DFT results

amorphous InGaZnO4, O atom (bonded to 2 In and 1 Ga; 3.75 Å from the defect) at interstitial H (charge -1; as H on metal; nearest metals Zn at 1.6 Å, Zn at 1.7 Å, Zn at 3.0 Å, Ga at 3.1 Å and Zn at 3.2 Å); LAK on r²SCAN geometries (remark: such values missed their lab check; a learned potential made the glass; usually not the lowest form at this charge); quadrupole coupling C_Q of ¹⁷O 3.62 MHz